vdW-DF3-opt2 predicts that a neutral In self-interstitial in Sc3Ru2In3 (#157) (24-atom cell, from the pure elements) (remark: doubtful: it includes the strain energy of another functional's geometry) has a ΔEf of 1.6 eV.

PBEsol predicts that a neutral Ir vacancy (next to 2 Ir and 10 Ni) in Ir3Ni5 (Cmmm) (32-atom cell, Ni-rich) has a ΔEf of 1.7 eV.